According to r2SCAN, He migration by the interstitial mechanism in monoclinic HfO2 (P21/c) (path: the lowest for long-range travel within one plane, charge 0) (remark: not checked against measurements) has a migration barrier at a hydrostatic volumetric strain of -1.5% of 1.814 eV, a migration barrier at a hydrostatic volumetric strain of +1.5% of 1.642 eV, an Em at -2% biaxial (001) in-plane strain of 1.888 eV, an Em at +2% biaxial (001) in-plane strain of 1.511 eV, an Em under [100] uniaxial stress at -1% strain of 1.788 eV and an Em under [100] uniaxial stress at +1% strain of 1.685 eV.
According to r2SCAN, diffusion of Al-site Be via Al vacancies in aluminum nitride (path: the lowest for long-range travel within one plane, charge -4) (remark: the pair may not be bound; a rival form or path lies close; not checked against measurements) has a migration barrier at a hydrostatic volumetric strain of -1.5% of 2.126 eV, a migration barrier at a hydrostatic volumetric strain of +1.5% of 2.126 eV, an Em at -2% biaxial (001) in-plane strain of 2.125 eV, an Em at +2% biaxial (001) in-plane strain of 2.075 eV, a migration energy at -1% strain under uniaxial stress along [100], most favorable orientation of 2.094 eV and a migration energy at +1% strain under uniaxial stress along [100], most favorable orientation of 2.063 eV.
According to PBEsol, diffusion of W-site Sn via W vacancies in tungsten (path: the lowest for long-range travel) (remark: this method missed its lab check) has a migration barrier at a hydrostatic volumetric strain of -1.5% of 2.241 eV, a migration barrier at a hydrostatic volumetric strain of +1.5% of 2.198 eV, a lowest migration barrier over all orientations under -2% biaxial strain in the (110) plane of 2.124 eV, a lowest migration barrier over all orientations under +2% biaxial strain in the (110) plane of 2.136 eV, a migration energy at -1% strain under uniaxial stress along [100], most favorable orientation of 2.202 eV and a migration energy at +1% strain under uniaxial stress along [100], most favorable orientation of 2.197 eV.
At the r2SCAN level, interstitial Pd (Pd(i)) diffusion in monoclinic gallium oxide (path: the lowest for long-range travel along one line, charge 0) (remark: not checked against measurements) shows a migration barrier at a hydrostatic volumetric strain of -1.5% of 0.433 eV, a migration barrier at a hydrostatic volumetric strain of +1.5% of 0.467 eV, an Em at -2% biaxial (001) in-plane strain of 0.426 eV, an Em at +2% biaxial (001) in-plane strain of 0.494 eV, an Em under [100] uniaxial stress at -1% strain of 0.457 eV and an Em under [100] uniaxial stress at +1% strain of 0.447 eV.
According to r2SCAN, interstitial Si (Si(i)) diffusion in cubic yttrium oxide (Ia-3) (path: the lowest for long-range travel, charge +4) (remark: not checked against measurements) has a migration barrier at a hydrostatic volumetric strain of -1.5% of 2.912 eV, a migration barrier at a hydrostatic volumetric strain of +1.5% of 3.040 eV, a lowest migration barrier over all orientations under -2% biaxial strain in the (001) plane of 2.815 eV, a lowest migration barrier over all orientations under +2% biaxial strain in the (001) plane of 2.910 eV, a migration energy at -1% strain under uniaxial stress along [110], most favorable orientation of 2.907 eV and a migration energy at +1% strain under uniaxial stress along [110], most favorable orientation of 2.941 eV.
According to PBEsol, diffusion of Cu-site Zr via Cu vacancies in copper (path: the lowest for long-range travel) (remark: this method missed its lab check) has a migration barrier at a hydrostatic volumetric strain of -1.5% of 0.903 eV, a migration barrier at a hydrostatic volumetric strain of +1.5% of 0.827 eV, a lowest migration barrier over all orientations under -2% biaxial strain in the (111) plane of 0.963 eV, a lowest migration barrier over all orientations under +2% biaxial strain in the (111) plane of 0.846 eV, a migration energy at -1% strain under uniaxial stress along [100], most favorable orientation of 0.831 eV and a migration energy at +1% strain under uniaxial stress along [100], most favorable orientation of 0.835 eV.
At the r2SCAN level, Na migration by the interstitial mechanism in rhombohedral LaAlO3 (R-3c) (path: the lowest for long-range travel, charge +1) (remark: rough, as the host's stress is far from linear; not checked against measurements) shows a migration barrier at a hydrostatic volumetric strain of -1.5% of 1.259 eV, a migration barrier at a hydrostatic volumetric strain of +1.5% of 1.168 eV and an Em at +2% biaxial (001) in-plane strain of 0.829 eV.
According to r2SCAN, interstitial Na (Na(i)) diffusion in fluorite calcium fluoride (path: the lowest for long-range travel, charge +1) (remark: not checked against measurements) has a migration barrier at a hydrostatic volumetric strain of -1.5% of 2.630 eV, a migration barrier at a hydrostatic volumetric strain of +1.5% of 2.469 eV, a lowest migration barrier over all orientations under -2% biaxial strain in the (001) plane of 2.652 eV, a lowest migration barrier over all orientations under +2% biaxial strain in the (001) plane of 2.363 eV, a migration energy at -1% strain under uniaxial stress along [110], most favorable orientation of 2.530 eV and a migration energy at +1% strain under uniaxial stress along [110], most favorable orientation of 2.493 eV.
At the PBEsol level, diffusion of Nb-site Si via Nb vacancies in niobium (path: the lowest for long-range travel) (remark: this method makes the host too soft in shear; an unconfirmed saddle; this method missed its lab check) shows a migration barrier at a hydrostatic volumetric strain of -1.5% of 0.872 eV, a migration barrier at a hydrostatic volumetric strain of +1.5% of 0.794 eV, a lowest migration barrier over all orientations under -2% biaxial strain in the (110) plane of 0.857 eV, a lowest migration barrier over all orientations under +2% biaxial strain in the (110) plane of 0.825 eV, a migration energy at -1% strain under uniaxial stress along [100], most favorable orientation of 0.856 eV and a migration energy at +1% strain under uniaxial stress along [100], most favorable orientation of 0.851 eV.
According to PBEsol, interstitial F (F(i)) diffusion in silver (path: the lowest for long-range travel) (remark: this method missed its lab check) has a migration barrier at a hydrostatic volumetric strain of -1.5% of 0.318 eV, a migration barrier at a hydrostatic volumetric strain of +1.5% of 0.274 eV, a lowest migration barrier over all orientations under -2% biaxial strain in the (111) plane of 0.245 eV, a lowest migration barrier over all orientations under +2% biaxial strain in the (111) plane of 0.141 eV, a migration energy at -1% strain under uniaxial stress along [100], most favorable orientation of 0.297 eV and a migration energy at +1% strain under uniaxial stress along [100], most favorable orientation of 0.292 eV.
At the PBEsol level, diffusion of Mo-site Sn via Mo vacancies in molybdenum (path: the lowest for long-range travel) (remark: this method missed its lab check) shows a migration barrier at a hydrostatic volumetric strain of -1.5% of 1.690 eV, a migration barrier at a hydrostatic volumetric strain of +1.5% of 1.680 eV, a lowest migration barrier over all orientations under -2% biaxial strain in the (110) plane of 1.585 eV, a lowest migration barrier over all orientations under +2% biaxial strain in the (110) plane of 1.613 eV, a migration energy at -1% strain under uniaxial stress along [100], most favorable orientation of 1.666 eV and a migration energy at +1% strain under uniaxial stress along [100], most favorable orientation of 1.669 eV.
According to r2SCAN, P migration by the interstitial mechanism in rutile GeO2 (P42/mnm) (path: the lowest for long-range travel, charge +3) (remark: not checked against measurements) has a migration barrier at a hydrostatic volumetric strain of -1.5% of 2.940 eV, a migration barrier at a hydrostatic volumetric strain of +1.5% of 2.968 eV, an Em at -2% biaxial (001) in-plane strain of 2.845 eV, an Em at +2% biaxial (001) in-plane strain of 3.057 eV, a migration energy at -1% strain under uniaxial stress along [100], most favorable orientation of 2.907 eV and a migration energy at +1% strain under uniaxial stress along [100], most favorable orientation of 2.938 eV.
According to PBEsol, diffusion of Ru-site Si via Ru vacancies in ruthenium (path: the lowest for long-range travel) (remark: a rival form or path lies close; this method missed its lab check) has a migration barrier at a hydrostatic volumetric strain of -1.5% of 1.922 eV, a migration barrier at a hydrostatic volumetric strain of +1.5% of 1.800 eV, an Em at -2% biaxial (001) in-plane strain of 2.007 eV, an Em at +2% biaxial (001) in-plane strain of 1.671 eV, a migration energy at -1% strain under uniaxial stress along [100], most favorable orientation of 1.807 eV and a migration energy at +1% strain under uniaxial stress along [100], most favorable orientation of 1.796 eV.
At the r2SCAN level, diffusion of In-site Fe via In vacancies in cubic indium oxide (path: the lowest for long-range travel, charge -3) (remark: a rival form or path lies close; the supercell may bias an open shell's anisotropy; not checked against measurements) shows a migration barrier at a hydrostatic volumetric strain of -1.5% of 1.903 eV, a migration barrier at a hydrostatic volumetric strain of +1.5% of 1.917 eV, a lowest migration barrier over all orientations under -2% biaxial strain in the (001) plane of 1.736 eV, a lowest migration barrier over all orientations under +2% biaxial strain in the (001) plane of 1.750 eV, a migration energy at -1% strain under uniaxial stress along [110], most favorable orientation of 1.851 eV and a migration energy at +1% strain under uniaxial stress along [110], most favorable orientation of 1.904 eV.
According to r2SCAN, diffusion of Si-site Sn via Si vacancies in 4H-silicon carbide (P6_3mc) (path: the lowest for long-range travel within one plane, charge 0) (remark: a rival form or path lies close; the supercell may bias an open shell's anisotropy; not checked against measurements) has a migration barrier at a hydrostatic volumetric strain of -1.5% of 5.943 eV, a migration barrier at a hydrostatic volumetric strain of +1.5% of 5.441 eV, an Em at -2% biaxial (001) in-plane strain of 6.414 eV, an Em at +2% biaxial (001) in-plane strain of 4.998 eV, a migration energy at -1% strain under uniaxial stress along [100], most favorable orientation of 5.846 eV and a migration energy at +1% strain under uniaxial stress along [100], most favorable orientation of 5.591 eV.
At the r2SCAN level, interstitial Na (Na(i)) diffusion in magnesium oxide (path: the lowest for long-range travel, charge +1) (remark: a rival form or path lies close; not checked against measurements) shows a migration barrier at a hydrostatic volumetric strain of -1.5% of 0.370 eV, a migration barrier at a hydrostatic volumetric strain of +1.5% of 0.307 eV, a lowest migration barrier over all orientations under -2% biaxial strain in the (001) plane of 0.247 eV, a migration energy at -1% strain under uniaxial stress along [110], most favorable orientation of 0.295 eV and a migration energy at +1% strain under uniaxial stress along [110], most favorable orientation of 0.183 eV.